HfZrS2Se2 in P3m1, Br substituting for S (site 3 of 4), 1 in 12
functional: r2SCAN+D3(BJ)
remark: doubtful: the moment doesn't fit the electron count, so bands are partly filled on this k-mesh
theoretical largest gap near E_F: 0.626 eV
theoretical energy of the lowest unoccupied state relative to the highest occupied state: 0.000 eV

Ba2CaS3 in Immm, (100) slab, 6.4 Å film
functional: TASK
ionization potential (IP): 3.48 eV

CaGaInLa in F-43m, (110) slab, 5.3 Å film
functional: HSE06
theoretical energy gap: 0.00 eV

CoMg4 in Pm-3m
functional: RPA@r2SCAN
formation energy from the elements: 0.35 eV/atom

PPdTi in Pnma, (001) slab, 3.6 Å film
functional: r2SCAN
remark: doubtful: it includes the strain energy of another functional's geometry
surface energy: 1.81 J m⁻²

Ti3InN in Pm-3m, Y substituting for In, 1 in 8
functional: MACE-MPA-0 (machine-learned potential)
substitutional energy: 1.78 eV

CsNaTlBi in R3m, neutral Tl interstitial, 32-atom cell, from the pure elements
functional: PBEsol
formation energy: 0.61 eV

ordered YIr2Ge1.5Si0.5 in P-4m2, neutral vacant Si site, 40-atom cell
functional: PBEsol
density of electronic states g(E) within roughly 0.4 eV on either side of the Fermi level: 0.507 states/eV per atom